| formula | symmetry | system | method | remark | result |
|---|---|---|---|---|---|
| diamond cubic elemental silicon | - | In–Cr defect pair (In_Si–Cr_i), charge +1, spin 2, about Cs symmetry, nucleus: Si with 4 Si at 2.33 to 2.36 Å, 4.89 Å from the atom with the most spin | PBEsol on HSE06 geometries | the isotropic part lacks core polarization | ²⁹Si Fermi contact term -8.10 MHz; anisotropic HF interaction constant b for ²⁹Si (defined by A∥ = a + 2b) -0.96 MHz |
| ruthenia | P4_2/mnm | interstitial S diffusion | RPBE on rescaled r2SCAN geometries | not checked against measurements; run without spin, though r2SCAN would give the crystal moments; a lower path may have been missed | 3D migration energy barrier Em without zero-point correction 1.39 eV; energy barrier to diffusion in 3D with zero-point vibrational energy from r2SCAN 1.32 eV |
| In-doped rutile TiO2 with 2 In replacing Ti and 1 O vacancy per 24 formula units | - | minimum-energy configuration among those examined, no residual stress, sp. gr. P1, rutile parent-cell axes (a ≤ b) | PBEsol on r2SCAN+rVV10 geometries | not checked against measurements; the rutile cell can't hold a distortion that may lower it | average Born effective charge of O along the a axis -2.89 e; ⟨Z*bb⟩ of O -2.87 e; average Born effective charge of O along the c axis -3.49 e |
| rutile tin(IV) oxide | P4_2/mnm | Au substitutional on Sn (AuSn), most favourable atomic arrangement for each defect charge | HSE06 hybrid DFT | the spin is unsure; the supercell may bias an open shell's anisotropy; not checked against measurements | change in formation energy per unit tensile biaxial strain in the (001) plane for charge state -1 with the Fermi level at the valence band maximum -70 meV/%; rate of change of formation energy with axial tensile strain, stress applied along [100] only, charge -1, electron chemical potential at the valence band maximum -15 meV/% |
| wurtzite GaN | P63mc | Be on Ga's site next to Be on Ga's site, charge -1, spin 1/2, about Cs symmetry, nucleus: Ga with 4 N at 1.95 Å, 5.13 Å from the atom with the most spin | DD-PBE0 on HSE06 geometries | the isotropic part lacks core polarization | isotropic hyperfine parameter a(⁶⁹Ga) 2.57 MHz; ⁶⁹Ga anisotropic hyperfine parameter b (A∥ = a + 2b) 1.40 MHz |
| Na at the Σ9 (114)[1-10] symmetric tilt grain boundary in bcc Mo | - | one solute atom per 0.84 nm² | r2SCAN meta-GGA | not checked against measurements | solute energy at the most stable free-surface site on either side of the fracture, relative to substitutional solution in bulk Mo (negative = segregates) -4.23 eV |
| SrO-terminated tetragonal SrTiO3 (001), bare before modification, with 7.4 O/nm² substituted by 2 F each | - | reaction O(surface) + 2 HF(g) → 2 F(surface) + H2O(g), surface area of 1.21 nm² per cell | HSE06//r2SCAN+rVV10 | not checked against measurements; a rebuilt layer, which a real surface needn't reach | coverage-averaged reaction energy, 0 → this coverage -2.37 eV; avg. reaction energy, initial coverage 5.0 nm⁻², final coverage as stated -1.93 eV |
| the third transition state in the aqueous cleavage of the Si-N bond of SiF3-NHSi(CH3)3 (a cluster model of SiCN) by HF | - | 3 further explicit waters, etchant at 1 mol/L, associative path; at this point: Si-O forms | ωB97M-V/SMD//B3LYP-D4 | - | Wiberg index of the scissile Si–N bond to the leaving group 0.56; IAO charge on the central Si atom 2.03 e; q_IAO(leaving N) -0.94 e; Si-O Wiberg bond order (forming bond) 0.05 |